Within r2SCAN+rVV10, the reaction MoO2Br2 → MoO2Br2* (in which the surface's Si-N bond parts) at a full inhibitor layer of acetic acid (bound by AcOH + NH2* → C2H3O2* + NH3; 4.3 per nm²), less one molecule per cell, on amorphous Si3N4 with 4.3 NH2 and 4.3 NH per nm² (1.16 nm² cell) (remark: not checked against measurements; its edge-sharing tetrahedra may be unusually reactive; one patch of a glass that a learned potential made; the slab has a lower form) is found to have a TS energy relative to separated reactants of -0.27 eV, an activation energy from the adsorbed state of 1.08 eV, a ΔE_TS, inhibited minus uninhibited surface, each at its best site of 0.00 eV and an adsorbed-product state energy with respect to the isolated reactants of -1.27 eV.
Within RPBE//rev-vdW-DF2, the dissociation of adsorbed C2H2 into adsorbed CHC and adsorbed H on the Si-terminated (021) surface of C49-TiSi2 (indexed with a < c < b) is found to have an activation barrier relative to the adsorbed reactant of 0.66 eV and a TS energy vs. gas-phase reactant of -1.11 eV.
Within ωB97M-V/C-PCM//B3LYP-D4 with no outer waters, the aqueous equilibrium [Ru(H2O)6]²⁺ + C3H4N2 ⇌ [Ru(C3H4N2)(H2O)5]²⁺ + H2O (ligand, in any protonation state: imidazole) (remark: the same calculation in ωB97M-V/SMD missed its lab check) is found to have a log₁₀ K_bind (25 °C) of 10.0.
The reaction O-H* + MoCl5 → O-MoCl4* + HCl at a full inhibitor layer of aniline (bound by aniline + OH* → C6H6N* + H2O; 2.7 per nm²), less one molecule per cell, on a-TiO2 with an OH site density of 4.1 sites/nm² (supercell area 1.46 nm², p_gas = 10 Pa) was studied in transition-state theory on HSE06-D3(BJ)//r2SCAN+rVV10 (remark: not checked against measurements; from a constrained structure, not a true saddle; one patch of a glass that a learned potential made; the products lie above the transition state; with estimated vibrations), where its log10 of the surface reaction rate constant relative to the adsorbed state, k in s⁻¹, T = 400 °C equals 9.8.